First-principles data

## antiparallel bilayer of Bi2Te3 in AbCaB CbAcB stacking, stacking listed bottom to top, anions in uppercase
LDA results
remark: not checked against measurements
valence band edge referenced to the upper vacuum level: -5.125 eV
vacuum-aligned CBM (top-side vacuum reference): -4.570 eV

## In adatom on Os(0001)
r2SCAN+rVV10 results
minimum adatom–Os distance in the ground-state adsorption geometry: 2.81 Å
perpendicular height over the clean surface's highest atom, in the most favorable site: 2.28 Å
QTAIM (Bader) charge at the minimum-energy site: 0.45 e
Hirshfeld spin moment (absolute value) of the adsorbed atom at its global-minimum adsorption site: 0.00 Bohr magnetons
energy in the hcp hollow less that in the fcc hollow: -0.078 eV

## MgZn3Se4 (P-43m), Ga on Mg's site, an ordered alloy
HSE06 + a hydrogenic model with r2SCAN's band mass results
remark: the host's gap may be too narrow; this method missed its lab check
ε(+/0) − E<sub>v</sub>: 2.61 eV
E<sub>c</sub> − ε(+/0): 0.03 eV

## Ti-O bond breaking by HF<sub>2</sub>⁻(aq) in TiO<sub>2</sub> modeled as a Ti(OH)<sub>2</sub>F-OTi(OH)<sub>3</sub> cluster, alternative path (not the lowest found) with the incoming ligand adding to the metal first, 3 extra explicit waters, 1 M etchant
PBE0-D3(BJ)/SMD//B3LYP-D4 results
remark: this method missed its lab check; the metal has fewer neighbors than in many solids, so may react far more easily than its film; the metal may hold too few waters; ωB97M-V's barriers on metals are below measured ones; forms with a further bridge, which can be much lower, were left out
largest free energy barrier at 25 °C measured from the reactants or any preceding minimum: 54.3 kJ/mol

## AlI<sub>3</sub> adsorbed at Al/Sc-terminated Al<sub>3</sub>Sc(111) with 2.5 nm⁻² of pre-adsorbed Me-amd, 2.03 nm² cell, Me-amd: N,N'-dimethylacetamidinate
rev-vdW-DF2 results
remark: this method missed its lab check on clean surfaces; an adsorbed state may be short-lived; it may split as it lands
binding energy to the surface (negative if bound): -2.04 eV

## low-cristobalite SiO<sub>2</sub>(101) (single-silanol coverage: 4.9 nm⁻²), band of the rock of CH3 bonded to N (mixed with the bend of NH bonded to C and Hf; the lower in wavenumber of 2 such; one mode per cell) at the reacting site after the step O-HfCl3* + MeNH2 → O-HfCl2(NHMe)* + HCl (earlier: HfCl4 binds at O-H and loses Cl as HCl), supercell cross-section 1.6 nm²
rev-vdW-DF2 results
remark: not checked against measurements; the product may have lower forms
infrared intensity per cell for polarization perpendicular to the surface: 51 km/mol

## the gas-phase dissociative electron attachment e⁻ + Te(tBu)Cl → TeCl + tBu⁻
PBE0-D3(BJ)//ωB97X-D3(BJ) results
remark: not checked against measurements
0 K thermochemical limit for the reaction: 2.23 eV

## reaction TiF<sub>4</sub>* + H* → TiF<sub>3</sub>* + HF* on Si/Ti-terminated C54-TiSi<sub>2</sub>(131) (axes a < b < c)
RPBE//rev-vdW-DF2 results
remark: the saddle is only one stage's, and another may be higher; DFT didn't follow the whole path
E<sub>TS</sub> − E<sub>IS</sub>, with the reactants adsorbed separately as the initial state: 0.98 eV

## an extra Ga atom in amorphous LaAlO3, charge +3, mean over cells
HSE06 on r2SCAN geometries results
remark: not checked against measurements; a learned potential made the glass; a lower path may be missing; the glass settles at the lowest site, which raises the barrier
migration energy barrier to a distance of 10 Å, referenced to the lowest site: 3.48 eV

## an extra Tl atom in porous organosilicate glass (SiCOH) with two methyl groups to three Si, mean over cells' lowest sites
r2SCAN+rVV10 on r2SCAN geometries results
remark: not checked against measurements; the glass is a bond-switching model; inside a band
ε(2+/+) − E<sub>v</sub>: -0.97 eV

## amorphous In-Ga-Zn oxide (In:Ga:Zn = 1:2:1), In atom (bonded to 5 O; to 6 O without the defect; 2.63 Å from the defect) at an O vacancy (charge +2; the missing O was bonded to 1 In, 1 Ga and 2 Zn; nearest metals Ga at 2.5 Å, In at 2.6 Å, Zn at 2.6 Å, Zn at 3.4 Å and Ga at 3.5 Å)
LAK on r2SCAN geometries results
remark: such values missed their lab check, which had only other elements; a learned potential made the glass
C_Q(¹¹⁵In): 169 MHz

## intermediate in the gas-phase ligand-exchange reaction Rh(CH<sub>2</sub>CHCH<sub>2</sub>)(CO)<sub>2</sub> + SiCl(CH<sub>3</sub>)<sub>3</sub> → RhCl(CO)<sub>2</sub> + Si(CH<sub>2</sub>CHCH<sub>2</sub>)(CH<sub>3</sub>)<sub>3</sub>, singlet, containing the reactant's Rh–C bond and the product's Rh–Cl bond but no other reacting bond
ωB97X-D3(BJ) results
S − S(separated reactants) at 298 K and 1 bar: -184.2 J/(mol K)
d(Rh–Si) of the additional bond between the reactants: 2.39 Å
Mayer bond order of the extra rhodium–silicon bond connecting the two reactant fragments: 0.71
Hirshfeld partial charge summed over the first reactant's atoms: 0.32 e

## bare Si(100), with buckled dimers (p(2×2)), reaction SiH3(NiPr2) → SiH3* + NiPr2* (dissociative adsorption), 1.18 nm² cell
r2SCAN+rVV10 results
remark: so low a frequency is only rough
lower bound on the imaginary frequency of the transition state: 136 1/cm

## bare tetragonal SrTiO3(001), TiO2-ended, ordered monolayer of the carboxylic acid C13H26O2 (R-COOH → RCOO* + H*, R = dodecyl, H* on a surface anion)
rev-vdW-DF2 results
remark: not checked against measurements; a small difference, which magnifies errors
reaction energy ΔE<sub>r</sub> per molecule inserted into the monolayer (from 3.30 to 4.95 molecules/nm², negative if downhill): -1.8 eV

## wurtzite aluminium nitride, beryllium replacing aluminum adjacent to titanium replacing aluminum, charge +1, Cs symmetry, atom: the defect's Be, with 3 N as neighbours
HSE06 at r2SCAN's lattice results
highest local vibrational mode (LVM) frequency with only this atom allowed to move: 690 1/cm

## amorphous In-Zn-O with In:Zn = 1:2, Zn atom (bonded to 4 O; 3.95 Å from the defect) at an O vacancy with one H 4.2 Å away (charge -1; as H on metal; the missing O was bonded to 2 In and 2 Zn; the metals nearest to the vacant site are In at 1.6 Å, Zn at 2.0 Å, Zn at 2.5 Å, In at 3.1 Å and Zn at 3.3 Å)
LAK on r2SCAN geometries results
remark: such values missed their lab check; a learned potential made the glass; it may ionize in a larger cell; metals trap two of the electrons, and in HSE06 such forms are almost never as stable as charge +1
electric quadrupole interaction constant C_Q(⁶⁷Zn): 20.0 MHz

## surface reaction Ti(C<sub>6</sub>H<sub>6</sub>)<sub>2</sub>(NH<sub>3</sub>)_ads → Ti(C<sub>6</sub>H<sub>6</sub>)(NH<sub>3</sub>)_ads + C<sub>6</sub>H<sub>6</sub>_ads at the N/Ti-terminated (100) surface of TiN
RPBE//rev-vdW-DF2 results
remark: the path may rise further; only an estimate, as no saddle converged
activation energy from the adsorbed reactant: 0.89 eV

## beta-gallia, aluminum replacing gallium adjacent to zinc replacing gallium, charge 0, spin 1/2, on the Ga site with 4 O at a mean 1.84 Å and the Ga site with 6 O at a mean 2.00 Å, about C1 symmetry, nucleus: Al with 6 O at 1.87 to 1.99 Å, part of the defect, 1.96 Å from the atom with the most spin
HSE06 results
remark: the isotropic part lacks core polarization
isotropic component of the aluminum-27 hyperfine interaction: -16.8 MHz
b(²⁷Al) = (A<sub>∥</sub> − A<sub>iso</sub>)/2: 1.01 MHz

## Si dangling orbital (•Si≡Ge2O) in the near-interface region of HfO<sub>2</sub>/SiO<sub>2</sub> on (001)-oriented Si<sub>0.75</sub>Ge<sub>0.25</sub> strained to the Si lattice, 0.4 Å into the Si0.75Ge0.25 from interface 4, the lower (001) face of Si0.75Ge0.25 against SiO2, total charge 0, reaction: Si-H + H2S → Si-SH + H2
HSE06 results
remark: one path at one site in one model; more than one step, with one saddle converged; not checked against measurements
TS energy vs. isolated neutral passivated site + H<sub>2</sub>S(g): 1.40 eV

## gas-phase abstraction reaction of In(CH<sub>3</sub>)<sub>3</sub> with CF<sub>3</sub> to give In(CH<sub>2</sub>)(CH<sub>3</sub>)<sub>2</sub> and CHF<sub>3</sub>
r2SCAN-D4//ωB97X-D3(BJ) results
molar reaction enthalpy Δ<sub>r</sub>H at T = 298 K: -18.9 kJ/mol

## atomic Br on Al-terminated Al<sub>3</sub>Ti(110) with 8.6 Br per nm² preadsorbed, cell cross-section 1.4 nm^2
rev-vdW-DF2 results
remark: the surface itself rearranges; the layer rearranges into a lower form than its reference; an adsorbed state may be short-lived; the layer has a lower arrangement that the search missed; may include a further rebuilding of the surface
d(Br_ads–Al_surf), shortest: 2.47 Å

## zirconium(IV) silicate (ZrSiO<sub>4</sub>) (I4<sub>1</sub>/amd), phosphorus replacing silicon adjacent to phosphorus replacing silicon, charge +1, spin 1/2, about Cs symmetry, nucleus: P with 4 O at 1.52 to 1.55 Å, part of the defect, 3.7 Å from the atom with the most spin
HSE06 results
remark: this charge is never the stable one; the isotropic part lacks core polarization
³¹P A-tensor principal component of least magnitude: -0.43 MHz
³¹P A-tensor principal component of second-largest magnitude: -1.89 MHz
strongest principal phosphorus-31 hyperfine coupling: 6.83 MHz

## bare Cu(110) substrate, ordered monolayer of the phosphonic acid C6H7O3P (R-PO(OH)2 → RPO3H* + ½ H2, R = phenyl), molecular coverage 3.19 nm⁻², 2 per periodic cell
rev-vdW-DF2 results
remark: this kind of calculation missed its lab check
monolayer thickness d between the uppermost atoms of the uncoated substrate and of the molecules, neglecting H: 6.5 Å

## ZB gallium monoarsenide, beryllium replacing gallium adjacent to selenium replacing arsenic, charge state 0, C_3v symmetry
PBEsol at r2SCAN's lattice results
average distance between the defect Be and its 3 neighbouring As atoms in a supercell of 64 lattice sites sampled at a single k-point: 2.276 Å